Simulation summary

Calculations on ScHf₂Ni₄Ge₂Si₂ [#71] with r2SCAN meta-GGA yield an E_f of -0.84 eV atom⁻¹.